First-principles data

Q: What does r²SCAN give for the (010) face of orthorhombic Cu2 Fe1 Pt3 in Cmmm (11.7 Å thick film)?
A: The surface energy per unit area is 2.11 J/m2.